Simulation summary

MACE-MPA-0 (machine-learned potential) run on hexagonal Ni-Au compound Ni₇Au₂ in P6̄2m, No. 189 finished: Voigt–Reuss–Hill shear modulus = 30.37 GPa, Young's modulus (Voigt–Reuss–Hill average) = 85.52 GPa, C11 = 197.6 GPa, C12 = 159.9 GPa, C13 = 94.65 GPa, C33 = 300.9 GPa
SevenNet-0 (machine-learned potential) run on orthorhombic praseodymium copper nitride Pr₂CuN₃ in Immm, No. 71 finished: Voigt–Reuss–Hill shear modulus = 72.61 GPa, Young's modulus (Voigt–Reuss–Hill average) = 187.6 GPa, Poisson's ratio (Voigt–Reuss–Hill average) = 0.292, v_L (polycrystal) = 5.801 km s⁻¹, v_t (polycrystal) = 3.145 km s⁻¹, Debye temperature (elastic) = 427.4 K